DFT results

| crystal | symmetry | theory | ρλ along the c-axis [10⁻¹⁶ Ω m²] |
|---|---|---|---|
| MoPd4 | R-3m, rhombohedral | r2SCAN | 16.20 |